Relaxed structures from a DFT study of C on Si's site next to C on Si's site in SiO2 (P3221)

They can include metastable forms and reference structures, such as a clean host or a free molecule. Learned potentials proposed many of the starting structures, and made any amorphous part.

A periodic cell (C2O96Si46, charge +1, net moment 1 μB), relaxed in HSE06:
144
Lattice="-12.4556 4.3147 0 -2.4911 -12.9442 0 7.4733 4.3147 10.9336" pbc="T T T"
Si -3.674 -6.479 0.012
Si -11.227 -2.055 0.015
Si -8.659 2.268 0.053
O -4.754 -10.232 0.448
O -12.311 -6.136 0.473
O -7.341 -6.186 0.681
O -9.809 -1.822 0.736
O -4.768 -1.771 0.729
O -12.198 2.512 0.693
O -2.355 -6.066 0.83
O -7.251 2.575 0.765
O -4.842 -6.959 1.008
O -9.872 -6.873 0.977
O -12.326 -2.564 1.089
O -7.282 -2.53 1.069
O -2.249 -2.493 1.106
O -4.75 1.84 1.102
O -9.727 1.781 1.151
Si -11.249 -6.579 1.729
O -2.228 -11.086 1.794
Si -6.217 -6.596 1.761
Si -8.689 -2.276 1.804
Si -3.654 -2.175 1.815
Si -11.167 2.027 1.834
Si -6.163 2.067 1.848
Si -1.257 -6.616 1.874
C -3.218 -11.054 2.468
O -1.81 -7.996 2.523
O -11.798 -7.881 2.459
O 0.778 -3.662 2.501
O -9.149 -3.648 2.517
O -6.643 0.684 2.517
O -6.676 -7.91 2.564
O -4.104 -3.503 2.596
O -1.55 0.856 2.558
O -5.998 -5.355 2.759
O -11.123 -5.347 2.751
O -3.46 -0.925 2.816
O -8.526 -1.119 2.914
O -1.04 -5.508 3.021
O 1.415 -1.15 2.976
O -6.01 3.191 2.992
O -3.599 -9.996 3.184
Si -10.151 -4.325 3.578
Si -5.07 -4.329 3.579
Si -7.573 -0.035 3.626
Si -2.552 0.11 3.63
Si -10.099 4.283 3.649
Si -2.625 -8.742 3.693
Si -7.586 -8.624 3.683
Si -0.124 -4.343 3.654
O -11.042 -3.2 4.312
O -1.074 -3.225 4.326
O -3.642 -7.72 4.41
O -8.545 -7.542 4.385
O -6.033 -3.301 4.355
O -8.504 1.048 4.365
O -3.508 1.168 4.352
O 1.454 1.01 4.477
O -4.153 -5.135 4.627
O -1.589 -9.371 4.748
O -9.287 -5.087 4.704
O -6.63 -0.759 4.719
O -1.64 -0.663 4.704
O -9.041 3.592 4.658
O 0.841 -4.987 4.778
O -4.151 3.672 4.814
Si -3.722 -6.459 5.424
Si -6.166 -2.121 5.436
Si -1.171 -2.035 5.407
Si -8.624 2.239 5.441
Si -8.699 -6.371 5.477
Si 1.309 -6.373 5.455
Si 1.344 2.229 5.525
Si -3.643 2.305 5.486
O -2.268 -6.218 6.066
O 0.26 -1.778 6.086
O -7.28 -6.029 6.177
O -9.725 -1.809 6.183
O -4.753 -1.848 6.164
O -7.212 2.445 6.193
O 2.768 2.518 6.208
O -2.218 2.569 6.178
O -7.237 -2.592 6.545
O 0.238 -6.84 6.569
O -4.784 -6.745 6.606
O -2.228 -2.454 6.555
O 2.737 -2.473 6.558
O -4.695 1.793 6.598
O -7.214 6.1 6.639
O 0.261 1.842 6.652
Si -1.21 -6.581 7.223
Si 1.295 -2.234 7.231
Si -6.209 -6.47 7.303
Si -8.644 -2.314 7.266
Si -3.644 -2.221 7.265
Si -6.118 2.044 7.303
Si 3.814 2.034 7.335
Si -1.179 2.109 7.318
O 0.801 -3.6 7.933
O 3.292 -7.971 7.976
O -1.661 -7.911 8.006
O -4.063 -3.582 8.041
O -1.687 0.747 8.01
O 3.321 0.657 7.998
O -6.528 0.661 8.057
O -4.17 5.125 8.054
O -1.153 -5.341 8.254
O -6.056 -5.262 8.402
O -8.385 -1.195 8.415
O -3.571 -1.055 8.38
O 1.378 -1.08 8.352
O -6.003 3.235 8.38
O -1.084 3.272 8.428
O 3.931 3.173 8.471
Si -0.217 -4.265 8.992
Si 2.382 -8.644 9.125
Si -5.013 -4.28 9.115
Si -7.448 -0.114 9.112
Si 2.38 -0.059 9.091
Si -2.64 0.055 9.101
Si -0.101 4.34 9.124
Si -5.108 4.353 9.121
O -1.15 -3.142 9.676
O 1.438 -7.534 9.818
O -5.895 -2.986 9.804
O -3.617 1.121 9.807
O -6.077 5.429 9.817
O 1.5 1.037 9.872
O -1.008 5.459 9.851
O 4.151 -3.418 9.985
O 0.627 -5.001 10.15
O 3.323 -0.885 10.104
O -6.378 -0.872 10.211
O -1.734 -0.648 10.236
O 0.838 3.592 10.195
O 5.842 3.655 10.235
O -4.205 -4.985 10.294
O -4.201 3.642 10.251
C -5.7 -1.915 10.482
Si 1.208 -6.323 10.845
Si -1.267 -2.055 10.859
Si 1.307 2.237 10.93
Si 6.297 2.276 10.932

A periodic cell (C2O96Si46), relaxed in HSE06:
144
Lattice="-12.4556 4.3147 0 -2.4911 -12.9442 0 7.4733 4.3147 10.9336" pbc="T T T"
Si -8.826 -6.508 0.027
Si -6.006 -10.736 0.087
C -13.893 -6.446 0.106
Si -8.631 2.336 0.066
O -4.51 -10.484 0.715
O -4.755 -1.775 0.703
O -12.151 2.434 0.69
O -7.181 2.591 0.74
O -12.711 -6.151 0.75
O -2.426 -6.101 0.787
O -9.734 -1.764 0.751
O -10.163 -6.859 0.856
O -4.969 -6.886 0.912
O -7.567 -6.28 0.996
O -12.311 -2.378 1.019
O -2.356 -11.298 1.071
O -7.238 -2.598 1.083
O -2.232 -2.494 1.059
O -9.65 1.77 1.185
O -4.636 1.897 1.208
C -3.587 -10.854 1.674
Si -11.477 -6.556 1.738
Si -6.241 -6.587 1.848
Si -1.25 -6.521 1.802
Si -8.642 -2.287 1.808
Si -3.617 -2.129 1.786
Si -11.107 1.994 1.842
Si -6.101 2.132 1.858
O -1.483 0.957 2.37
O -3.454 -9.792 2.545
O -1.637 -7.909 2.512
O -9.159 -3.643 2.501
O -11.612 0.625 2.524
O -11.802 -7.87 2.6
O -4.066 -3.409 2.643
O -6.606 0.772 2.563
O -11.16 -5.328 2.748
O -3.39 -0.83 2.712
O -6.49 -7.896 2.756
O -5.941 -5.295 2.753
O -1.114 -5.38 2.929
O -8.446 -1.12 2.893
O 1.452 -1.2 2.998
O -5.982 3.304 2.959
Si -2.581 -8.776 3.476
Si -10.188 -4.313 3.547
Si -2.44 0.219 3.478
Si -4.985 -4.318 3.597
Si -0.16 -4.298 3.635
Si -7.524 -0.03 3.624
Si -10.07 4.209 3.726
Si -7.55 -8.589 3.756
O -11.073 -3.156 4.242
O -3.384 1.275 4.239
O -1.083 -3.145 4.275
O -3.538 -7.796 4.365
O -8.502 -7.468 4.4
O -8.499 0.97 4.416
O -1.641 -9.579 4.499
O -4.014 -5.196 4.534
O -5.946 -3.364 4.461
O -1.599 -0.599 4.603
O 1.441 0.829 4.628
O -9.323 -5.033 4.702
O -6.566 -0.792 4.668
O -8.977 3.507 4.693
O 0.709 -4.994 4.802
O -4.26 3.625 4.945
Si -3.673 -6.523 5.381
Si 1.247 -6.379 5.423
Si -1.255 -1.984 5.381
Si -8.705 -6.296 5.484
Si -6.193 -2.137 5.464
Si -8.651 2.147 5.503
Si -3.686 2.23 5.502
Si 1.31 2.184 5.481
O -9.8 -1.777 6.15
O -2.289 -6.256 6.17
O -7.312 -5.915 6.207
O 0.121 -1.79 6.19
O 2.726 2.571 6.15
O -4.865 -1.8 6.285
O -7.287 2.274 6.349
O -2.316 2.524 6.286
O 0.215 -6.93 6.53
O -4.835 -6.735 6.486
O -7.347 -2.583 6.489
O 2.612 -2.521 6.521
O -2.382 -2.448 6.452
O -4.763 1.56 6.506
O 0.229 1.963 6.647
O -7.247 6.149 6.616
Si -8.727 -2.276 7.244
Si -1.178 -6.64 7.278
Si -6.197 -6.389 7.286
Si -3.715 -2.174 7.328
Si 1.219 -2.246 7.273
Si 3.768 2.079 7.285
Si -6.1 1.872 7.365
Si -1.189 2.153 7.37
O 3.272 0.687 7.921
O -1.62 -7.982 8.044
O 3.209 -7.933 7.956
O 0.795 -3.595 8.042
O -4.184 5.189 7.994
O -1.544 0.779 8.115
O -6.469 0.559 8.25
O -4.177 -3.41 8.262
O -3.492 -0.938 8.316
O -5.849 3.141 8.327
O -0.982 -5.473 8.378
O 3.968 -5.454 8.36
O -6.01 -5.227 8.411
O 1.369 -1.064 8.358
O 3.884 3.189 8.451
O -1.123 3.334 8.463
Si 2.406 -8.696 9.125
Si -2.519 0.021 9.141
Si 2.357 -0.005 9.052
Si -5.01 4.306 9.055
Si -0.045 -4.407 9.15
Si -7.548 -0.166 9.225
Si -0.118 4.372 9.168
Si -5.178 -4.15 9.301
O 1.477 1.118 9.798
O -0.987 5.559 9.825
O 3.991 -3.323 9.859
O -3.472 1.05 9.923
O -6.019 5.257 9.869
O 1.537 -7.666 10.004
O -1.023 -3.409 9.954
O -6.226 -3.12 10.061
O 3.306 -0.769 10.105
O 5.956 3.506 10.081
O -3.985 3.633 10.1
O 0.992 -5.122 10.176
O -1.598 -0.823 10.153
O 0.763 3.624 10.292
O -4.268 -4.928 10.389
O -6.864 -0.971 10.472
Si 3.714 -2.116 10.886
Si 1.304 2.248 10.932
Si 6.36 2.181 10.896
Si -3.65 2.295 10.925

A periodic cell (C2O96Si46, charge +1, net moment 1 μB), relaxed in DD-r2SCAN (41.7% exact exchange):
144
Lattice="-12.2604 4.2471 0 -2.4521 -12.7414 0 7.3562 4.2471 10.7833" pbc="T T T"
Si -3.589 -6.335 0.027
Si -11.014 -1.988 0.031
Si -6.045 -2.01 0.01
Si -1.134 -1.984 0.012
Si -8.501 2.26 0.068
O -4.625 -10.035 0.438
O -12.095 -6.046 0.457
O -7.175 -6.086 0.643
O -9.576 -1.775 0.69
O -4.621 -1.731 0.675
O -11.946 2.474 0.653
O -7.074 2.53 0.727
O -2.237 -5.962 0.781
O -9.683 -6.746 1.014
O -4.7 -6.824 1.063
O -12.05 -2.506 1.143
O -7.092 -2.486 1.123
O -4.61 1.814 1.145
O -2.146 -2.451 1.153
O -9.516 1.761 1.193
Si -11.076 -6.488 1.723
O -2.175 -10.93 1.758
Si -6.105 -6.512 1.753
Si -8.522 -2.256 1.795
Si -3.572 -2.159 1.799
Si -10.97 1.982 1.823
Si -6.04 2.012 1.84
Si -1.2 -6.516 1.864
C -3.159 -10.899 2.422
O -11.624 -7.794 2.419
O -1.774 -7.89 2.466
O -6.59 -7.839 2.492
O -9.027 -3.623 2.453
O 0.755 -3.633 2.453
O -4.07 -3.493 2.513
O -6.548 0.633 2.465
O -1.527 0.82 2.507
O -10.987 -5.285 2.762
O -5.946 -5.315 2.797
O -3.421 -0.946 2.834
O -8.406 -1.139 2.935
O -1.046 -5.435 3.029
O 1.367 -1.158 2.98
O -5.938 3.101 3.006
O -3.534 -9.856 3.139
Si -5.022 -4.251 3.544
Si -10.02 -4.245 3.54
Si -2.598 -8.59 3.64
Si -7.491 -8.485 3.643
Si -0.142 -4.258 3.624
Si -7.475 -0.025 3.596
Si -2.528 0.123 3.594
Si -9.971 4.223 3.621
O -10.893 -3.096 4.226
O -3.608 -7.548 4.308
O -8.433 -7.372 4.287
O -5.963 -3.181 4.261
O -1.076 -3.119 4.251
O -8.397 1.084 4.276
O -3.47 1.208 4.265
O 1.391 1.041 4.396
O -4.111 -4.993 4.625
O -1.595 -9.174 4.733
O -9.164 -4.952 4.69
O -6.549 -0.684 4.727
O -1.628 -0.593 4.7
O -8.933 3.582 4.663
O 0.807 -4.858 4.768
O -4.106 3.669 4.801
Si -3.65 -6.33 5.358
Si -8.55 -6.24 5.409
Si 1.3 -6.244 5.395
Si -6.051 -2.05 5.38
Si -1.133 -1.964 5.356
Si -8.477 2.228 5.388
Si -3.567 2.306 5.425
Si 1.332 2.228 5.466
O -2.19 -6.115 5.962
O 0.312 -1.738 5.986
O -7.12 -5.926 6.067
O -9.524 -1.781 6.074
O -4.62 -1.809 6.051
O -7.05 2.409 6.087
O -2.128 2.547 6.068
O 2.773 2.49 6.091
O 0.277 -6.731 6.527
O -7.065 -2.548 6.514
O -2.137 -2.401 6.528
O 2.743 -2.447 6.53
O -4.665 -6.647 6.557
O -4.566 1.775 6.558
O 0.307 1.826 6.625
O -7.055 6.007 6.588
Si -1.181 -6.504 7.138
Si -6.098 -6.389 7.212
Si -8.492 -2.299 7.179
Si -3.57 -2.201 7.185
Si 1.289 -2.223 7.152
Si -6.003 1.988 7.218
Si 3.768 1.989 7.24
Si -1.148 2.061 7.234
O 3.227 -7.889 7.842
O 0.756 -3.584 7.804
O -1.667 -7.84 7.864
O -4.024 -3.561 7.911
O -6.435 0.601 7.92
O 3.243 0.614 7.854
O -1.69 0.695 7.861
O -4.128 5.002 7.911
O -1.157 -5.312 8.208
O 3.975 -5.457 8.347
O -5.98 -5.22 8.336
O -3.546 -1.073 8.325
O 1.34 -1.108 8.297
O -5.931 3.138 8.326
O 3.847 3.093 8.397
O -1.098 3.175 8.379
Si -0.24 -4.203 8.893
Si 2.323 -8.507 9.012
Si -4.957 -4.212 9.011
Si -7.356 -0.114 8.999
Si 2.318 -0.045 8.979
Si -2.62 0.059 8.987
Si -5.049 4.284 9.009
Si -0.132 4.274 9.016
O -1.162 -3.065 9.533
O 1.407 -7.366 9.661
O -5.831 -2.915 9.659
O -3.572 1.149 9.657
O 1.446 1.079 9.698
O -6.001 5.384 9.661
O -1.022 5.421 9.688
O 4.061 -3.309 9.811
O 3.255 -0.8 10.032
O 0.61 -4.874 10.071
O -6.302 -0.83 10.114
O -1.713 -0.596 10.131
O 0.801 3.594 10.12
O 5.73 3.636 10.143
O -4.146 -4.859 10.206
O -4.142 3.633 10.159
C -5.624 -1.868 10.35
Si 1.215 -6.193 10.719
Si -1.235 -1.999 10.724

A periodic cell (C2O96Si46), relaxed in DD-r2SCAN (41.7% exact exchange):
144
Lattice="-12.2604 4.2471 0 -2.4521 -12.7414 0 7.3562 4.2471 10.7833" pbc="T T T"
Si -8.653 -6.334 0.009
Si -6.049 -1.998 0.007
Si -10.917 -1.932 0.009
Si -5.911 -10.519 0.089
C -13.676 -6.333 0.113
Si -8.492 2.317 0.062
O -4.608 -1.729 0.637
O -4.406 -10.307 0.68
O -12.46 -6.079 0.683
O -2.258 -5.955 0.704
O -9.496 -1.71 0.695
O -11.92 2.414 0.657
O -7.034 2.547 0.696
O -9.924 -6.707 0.901
O -7.332 -6.156 0.878
O -4.755 -6.733 1.023
O -2.274 -11.071 1.132
O -7.05 -2.532 1.138
O -2.139 -2.474 1.113
O -12.014 -2.354 1.096
O -9.467 1.74 1.199
O -4.53 1.857 1.224
C -3.537 -10.694 1.664
Si -11.277 -6.469 1.714
Si -6.109 -6.509 1.836
Si -1.184 -6.434 1.786
Si -8.482 -2.264 1.797
Si -3.55 -2.128 1.768
Si -10.925 1.948 1.825
Si -6.004 2.06 1.831
O -1.506 0.897 2.288
O -1.657 -7.824 2.404
O -9.053 -3.621 2.415
O -11.611 -7.804 2.514
O 0.793 -3.659 2.468
O -4.07 -3.424 2.533
O -6.529 0.692 2.477
O -3.458 -9.686 2.591
O -6.441 -7.854 2.634
O -3.365 -0.878 2.746
O -11.032 -5.278 2.767
O -5.913 -5.29 2.845
O -8.346 -1.154 2.935
O -1.106 -5.352 2.959
O 1.415 -1.216 3.001
O -5.936 3.18 2.973
Si -2.59 -8.607 3.429
Si -2.425 0.211 3.443
Si -10.056 -4.239 3.501
Si -4.97 -4.232 3.572
Si -0.176 -4.231 3.61
Si -7.447 -0.013 3.588
Si -7.47 -8.471 3.693
Si -9.937 4.161 3.674
O -3.526 -7.569 4.243
O -10.921 -3.065 4.163
O -1.097 -3.076 4.221
O -3.356 1.285 4.167
O -8.391 -7.314 4.285
O -5.92 -3.205 4.337
O -8.405 1.047 4.291
O -1.666 -9.318 4.516
O 1.38 0.914 4.475
O -3.998 -5.003 4.579
O -1.575 -0.551 4.582
O -9.185 -4.908 4.667
O -6.517 -0.678 4.704
O -8.879 3.533 4.707
O 0.708 -4.868 4.784
O -4.215 3.608 4.903
Si -3.605 -6.362 5.322
Si -1.201 -1.926 5.332
Si 1.258 -6.253 5.361
Si -8.555 -6.179 5.399
Si -6.077 -2.038 5.409
Si -8.489 2.161 5.435
Si -3.598 2.236 5.431
Si 1.298 2.207 5.403
O -2.195 -6.138 6.05
O -9.57 -1.765 6.028
O 2.732 2.547 6.027
O -7.148 -5.835 6.084
O -4.687 -1.754 6.118
O 0.212 -1.756 6.053
O -2.197 2.54 6.128
O -7.09 2.253 6.199
O 0.272 -6.805 6.495
O -4.702 -6.632 6.461
O -7.135 -2.508 6.507
O 2.66 -2.482 6.509
O -2.255 -2.379 6.465
O -4.6 1.567 6.492
O -7.093 6.051 6.548
O 0.289 1.927 6.606
Si -1.143 -6.55 7.188
Si -6.092 -6.323 7.195
Si -8.561 -2.257 7.168
Si -3.641 -2.153 7.245
Si 1.236 -2.234 7.181
Si 3.722 2.038 7.182
Si -5.978 1.831 7.275
Si -1.153 2.104 7.254
O 3.17 -7.858 7.821
O 3.189 0.657 7.784
O -4.136 5.043 7.843
O -1.635 -7.895 7.891
O 0.772 -3.589 7.883
O -1.587 0.715 7.895
O -4.182 -3.399 8.095
O -6.397 0.507 8.094
O -0.988 -5.428 8.323
O 3.844 -5.393 8.309
O 1.331 -1.091 8.298
O -3.498 -0.976 8.299
O -5.795 3.054 8.292
O -5.971 -5.204 8.352
O 3.81 3.117 8.363
O -1.124 3.216 8.402
Si 2.293 0.007 8.939
Si -4.972 4.255 8.95
Si 2.338 -8.535 9.007
Si -0.075 -4.315 9.028
Si -2.521 0.053 9.005
Si -0.144 4.299 9.046
Si -7.457 -0.158 9.11
Si -5.146 -4.094 9.179
O 1.415 1.142 9.64
O -1.049 -3.261 9.732
O 3.925 -3.22 9.715
O -3.436 1.144 9.716
O -5.965 5.272 9.672
O -1.006 5.498 9.658
O 1.475 -7.443 9.787
O -6.189 -3.064 9.915
O 3.24 -0.696 10.018
O 5.797 3.533 10.045
O 0.935 -4.948 10.115
O -1.588 -0.698 10.06
O -3.981 3.666 10.06
O 0.743 3.618 10.19
O -4.217 -4.815 10.274
O -6.766 -0.928 10.357
Si 3.716 -2.028 10.757
Si 6.262 2.191 10.765

A periodic cell (C2O96Si46, charge +1, net moment 1 μB), relaxed in r2SCAN:
144
Lattice="-12.2978 4.2601 0 -2.4596 -12.7802 0 7.3787 4.2601 10.8319" pbc="T T T"
Si -3.59 -6.329 0.027
Si -11.034 -1.981 0.033
Si -6.057 -1.999 0.012
Si -1.13 -1.978 0.017
Si -8.52 2.276 0.067
O -4.608 -10.083 0.41
O -12.115 -6.064 0.448
O -7.165 -6.097 0.618
O -11.952 2.492 0.635
O -2.202 -5.963 0.75
O -9.57 -1.764 0.669
O -4.603 -1.725 0.65
O -7.065 2.542 0.702
O -9.686 -6.775 1.041
O -4.678 -6.838 1.102
O -12.049 -2.525 1.175
O -7.08 -2.501 1.158
O -2.121 -2.465 1.189
O -9.516 1.756 1.222
O -4.589 1.807 1.179
Si -11.104 -6.523 1.735
O -2.166 -10.989 1.763
Si -6.117 -6.542 1.763
Si -8.538 -2.271 1.806
Si -3.578 -2.182 1.808
Si -10.995 1.976 1.832
Si -6.05 2.006 1.846
Si -1.192 -6.542 1.868
C -3.171 -10.96 2.421
O -11.658 -7.853 2.413
O -1.787 -7.936 2.443
O -9.06 -3.662 2.438
O 0.756 -3.673 2.442
O -6.612 -7.901 2.473
O -4.094 -3.547 2.486
O -6.572 0.606 2.452
O -1.536 0.779 2.507
O -6.004 -5.355 2.847
O -11.045 -5.32 2.799
O -3.461 -0.981 2.885
O -8.451 -1.164 2.978
O 1.353 -1.184 3.019
O -5.981 3.091 3.04
O -3.578 -9.896 3.135
O -1.071 -5.466 3.063
Si -2.628 -8.617 3.637
Si -10.061 -4.257 3.555
Si -5.056 -4.266 3.56
Si -0.153 -4.271 3.64
Si -7.507 -0.024 3.615
Si -2.553 0.114 3.625
Si -10.011 4.231 3.643
Si -7.525 -8.514 3.655
O -10.951 -3.089 4.223
O -3.652 -7.555 4.291
O -8.478 -7.374 4.275
O -6.001 -3.161 4.252
O -1.099 -3.112 4.251
O -8.447 1.104 4.275
O -3.511 1.223 4.273
O 1.372 1.055 4.399
O -4.133 -4.978 4.673
O -9.19 -4.934 4.734
O -8.962 3.62 4.714
O -1.62 -9.18 4.759
O 0.806 -4.847 4.811
O -6.567 -0.648 4.776
O -1.642 -0.572 4.763
O -4.125 3.706 4.842
Si -3.66 -6.345 5.376
Si 1.309 -6.255 5.419
Si -8.569 -6.249 5.429
Si -6.054 -2.038 5.404
Si -1.127 -1.967 5.389
Si -8.495 2.241 5.419
Si 1.338 2.248 5.486
Si -3.572 2.324 5.453
O -2.171 -6.137 5.955
O -4.593 -1.801 6.048
O 0.345 -1.742 5.997
O -7.116 -5.938 6.072
O -9.524 -1.783 6.075
O -7.04 2.426 6.092
O 2.803 2.522 6.09
O -2.106 2.567 6.072
O 0.303 -6.761 6.58
O -4.652 -6.686 6.607
O -7.048 -2.556 6.569
O 2.784 -2.471 6.593
O -2.109 -2.431 6.591
O -4.548 1.78 6.622
O -7.056 6.017 6.631
O 0.337 1.827 6.679
Si -1.182 -6.535 7.166
Si -6.111 -6.425 7.244
Si -8.506 -2.317 7.207
Si -3.57 -2.219 7.219
Si 1.304 -2.245 7.193
Si -6.014 1.986 7.256
Si 3.781 1.996 7.266
Si -1.145 2.059 7.266
O 0.761 -3.626 7.831
O -1.677 -7.893 7.88
O -9.048 -3.687 7.852
O -4.048 -3.598 7.924
O -6.458 0.572 7.931
O 3.241 0.602 7.862
O -1.696 0.669 7.87
O -4.148 4.982 7.923
O -1.193 -5.339 8.256
O 3.954 -5.489 8.404
O -6.02 -5.26 8.397
O -3.575 -1.091 8.382
O 1.326 -1.129 8.36
O -5.98 3.128 8.396
O 3.839 3.098 8.449
O -1.124 3.165 8.441
Si -0.261 -4.216 8.935
Si 2.331 -8.529 9.049
Si -7.399 -0.111 9.036
Si 2.31 -0.034 9.018
Si -2.636 0.061 9.026
Si -4.985 -4.229 9.055
Si -5.079 4.295 9.055
Si -0.147 4.289 9.058
O -1.194 -3.05 9.55
O 1.413 -7.351 9.671
O -5.88 -2.912 9.682
O 1.418 1.112 9.713
O -3.6 1.175 9.679
O -6.042 5.42 9.687
O -1.056 5.458 9.704
O 4.044 -3.288 9.823
O 3.26 -0.753 10.107
O 0.574 -4.867 10.153
O -6.336 -0.804 10.186
O -1.72 -0.566 10.201
O 0.796 3.643 10.196
O -4.159 3.673 10.231
O 5.744 3.675 10.213
O -4.161 -4.844 10.277
C -5.649 -1.863 10.394
Si 1.231 -6.193 10.777
Si -1.232 -1.992 10.771

A periodic cell (C2O96Si46), relaxed in r2SCAN:
144
Lattice="-12.2978 4.2601 0 -2.4596 -12.7802 0 7.3787 4.2601 10.8319" pbc="T T T"
Si -8.651 -6.322 -0.001
Si -6.063 -1.996 0.008
Si -10.949 -1.931 0.015
Si -5.927 -10.539 0.088
C -13.694 -6.332 0.106
Si -8.518 2.325 0.056
O -12.43 -6.104 0.621
O -4.594 -1.729 0.614
O -11.937 2.432 0.637
O -4.393 -10.334 0.662
O -2.208 -5.951 0.674
O -9.496 -1.71 0.671
O -7.035 2.554 0.673
O -7.281 -6.132 0.816
O -9.887 -6.724 0.953
O -4.704 -6.759 1.08
O -2.12 -2.504 1.147
O -12.01 -2.396 1.142
O -2.222 -11.057 1.206
O -7.044 -2.545 1.172
O -9.478 1.731 1.218
O -4.524 1.842 1.247
C -3.551 -10.729 1.689
Si -11.287 -6.502 1.721
Si -6.107 -6.538 1.839
Si -1.173 -6.473 1.798
Si -8.505 -2.283 1.808
Si -3.559 -2.155 1.778
Si -10.959 1.942 1.831
Si -6.023 2.043 1.835
O -1.513 0.86 2.274
O -1.686 -7.882 2.38
O -9.089 -3.663 2.403
O -11.639 -7.868 2.49
O -4.099 -3.478 2.514
O -11.513 0.561 2.458
O -6.557 0.65 2.46
O -6.49 -7.917 2.586
O -3.535 -9.732 2.664
O -11.095 -5.314 2.81
O -3.398 -0.91 2.791
O -5.959 -5.344 2.909
O -1.124 -5.402 3.005
O -8.403 -1.18 2.979
O 1.393 -1.237 3.031
O -5.987 3.153 3.009
Si -2.626 -8.622 3.454
Si -10.098 -4.255 3.522
Si -2.443 0.203 3.466
Si -0.184 -4.251 3.632
Si -5.011 -4.243 3.599
Si -7.49 -0.013 3.606
Si -7.513 -8.503 3.692
Si -9.985 4.18 3.68
O -3.569 -7.547 4.242
O -10.974 -3.061 4.167
O -1.121 -3.082 4.231
O -3.388 1.302 4.168
O -8.445 -7.324 4.265
O -5.983 -3.181 4.32
O -8.46 1.082 4.275
O 1.35 0.956 4.44
O -1.688 -9.291 4.58
O -1.579 -0.534 4.632
O -4.028 -4.963 4.656
O -9.212 -4.897 4.713
O 0.72 -4.858 4.829
O -6.556 -0.638 4.763
O -8.929 3.583 4.756
O -4.225 3.654 4.927
Si -3.612 -6.354 5.359
Si 1.275 -6.265 5.391
Si -8.577 -6.2 5.417
Si -6.088 -2.024 5.434
Si -1.191 -1.931 5.366
Si 1.302 2.23 5.422
Si -3.596 2.266 5.447
Si -8.509 2.187 5.453
O -9.56 -1.77 6.032
O 2.763 2.557 6.029
O -2.169 -6.135 6.059
O -7.143 -5.864 6.087
O -4.656 -1.753 6.097
O 0.255 -1.756 6.057
O -2.164 2.578 6.115
O -7.075 2.289 6.181
O -4.683 -6.665 6.533
O -2.221 -2.398 6.537
O -4.578 1.587 6.545
O 0.306 -6.831 6.554
O -7.111 -2.517 6.579
O 2.711 -2.504 6.571
O -7.093 6.046 6.59
O 0.318 1.905 6.655
Si -1.138 -6.577 7.225
Si -6.109 -6.366 7.235
Si -8.572 -2.276 7.205
Si 1.257 -2.258 7.216
Si 3.738 2.029 7.211
Si -3.648 -2.176 7.274
Si -5.992 1.84 7.297
Si -1.152 2.095 7.274
O 3.19 -7.916 7.837
O 3.191 0.631 7.803
O -1.65 -7.948 7.9
O 0.778 -3.64 7.89
O -1.625 0.684 7.878
O -4.148 5.012 7.86
O -4.217 -3.448 8.093
O -6.426 0.485 8.085
O -1.01 -5.466 8.395
O 3.824 -5.424 8.373
O -6.03 -5.25 8.419
O 1.319 -1.124 8.367
O -3.55 -1.006 8.367
O -5.852 3.049 8.362
O 3.804 3.111 8.413
O -1.144 3.192 8.459
Si 2.332 -8.557 9.046
Si 2.287 0.005 8.986
Si -2.557 0.057 9.033
Si -5.011 4.267 8.999
Si -0.084 -4.325 9.07
Si -7.487 -0.153 9.141
Si -0.157 4.305 9.082
Si -5.182 -4.115 9.217
O -1.07 -3.237 9.74
O 3.928 -3.205 9.736
O -3.48 1.178 9.722
O 1.387 1.159 9.665
O -6.016 5.323 9.683
O -1.038 5.52 9.675
O 1.453 -7.431 9.791
O -6.252 -3.073 9.941
O -1.602 -0.653 10.12
O 3.246 -0.664 10.099
O 5.792 3.582 10.132
O 0.933 -4.922 10.195
O -4.024 3.707 10.152
O -4.23 -4.811 10.332
O 0.744 3.656 10.255
O -6.766 -0.893 10.411
Si 3.753 -2.016 10.812
Si 6.278 2.211 10.817
